DFT results

La3Mg2TaO9 [P21/c] by DFT-r2SCAN => calculated minimum direct band gap 4.19 eV, calculated SOC-corrected band gap 4.16 eV [measured: LaMg0.6667Ta0.3333O3 (alloy, perovskite): optical gap = 4.6 eV (powder, diffuse reflectance)]
KErTe2 [R-3m] by r²SCAN+rVV10 => B/G 1.56, P-wave velocity V_P 3.32 km/s, shear sound velocity 1.95 km/s, average sound velocity 2.16 km/s, characteristic Debye temperature Θ 198 K, minimum lattice thermal conductivity 0.38 W/mK
W4Mn3 [P6/mmm] by DFT-r2SCAN => ħω_p 2.43 eV, Fermi velocity v_F (rms) 2.37 ×10⁵ m/s, ρ_0 × λ 21.8 ×10⁻¹⁶ Ω m², lowest Drude plasma frequency 2.14 eV, maximum plasma frequency 2.92 eV, product of bulk resistivity and mean free path (ρ_0λ) along the optimal axis 18.3 ×10⁻¹⁶ Ω m²
Ti3In [I4/mmm] by DFT-r2SCAN => real part of the relative permittivity at 633 nm -0.78, ε_2 at 633 nm 25
TiNiRhSn [F-43m] by DFT-r2SCAN => density of states at the Fermi energy including spin-orbit interaction 0.86 per eV per atom
NbW2Mo8 [C2/m] by DFT-r2SCAN => Nb 4d PDOS per atom integrated over occupied states 4.2, Nb 4d-band center vs. E_F (occupied states) -2.67 eV, W 5d PDOS per atom integrated over occupied states 4.8, W 5d-band center vs. E_F (occupied states) -3.01 eV, Mo 4d PDOS per atom integrated over occupied states 5.2, Mo 4d-band center vs. E_F (occupied states) -2.86 eV
LaZn2Sb2 [P-3m1] by r²SCAN+rVV10 => atomic volume 26.0 Å³ per atom
KMnInBr4 [P2_1/m] by DFT-HSE06 => calculated electronic band gap 4.00 eV
K3Bi5Cu2S10 [Pnnm] by r²SCAN shifted to the HSE06 gap+SOC => n(0) 3.07, optical permittivity ε_opt 9.43, refractive index at 589 nm 3.84, double refraction at long wavelengths 0.215, birefringence at 589 nm 0.431, direct-transition absorption onset at α = 1 × 10⁴ cm⁻¹ 1.22 eV
VCr4Al [P4/mmm] by DFT-r2SCAN => magnetisation μ_0M 0.40 T, Fermi-level spin polarization 32 %
La4CTe2S [P2/m] by r²SCAN+rVV10 => stiffness matrix element C46 20.1 GPa
KZnCrCl6 [P-31c] by r²SCAN+U+rVV10 => valence-band hole effective mass within the ab plane 11 mₑ, m*_h,∥c 31 mₑ
C30H28N2O4S4 [P-1] by r²SCAN+SOC => valence-band spin-splitting energy 0.00 meV, valence-band spin-splitting strength α_v 0.00 eV Å, spin-splitting energy ΔE (CB) 0.00 meV, spin-splitting coefficient α_CB 0.00 eV Å
Nb3MoGa [Imma] by DFT-r2SCAN => reflectance at 450 nm 58 %, reflectance at 550 nm 64 %, reflectance at 633 nm 64 %, reflectance at 650 nm 64 %
Nb4Al [Fmmm] by DFT-r2SCAN => product of resistivity and electron mean free path along the least favourable axis 18.9 ×10⁻¹⁶ Ω m²
PtTi3Te6 [R-3] by DFT-r2SCAN => Te 5p PDOS per atom integrated over occupied states 4.4, Te 5p-band center vs. E_F (occupied states) -3.50 eV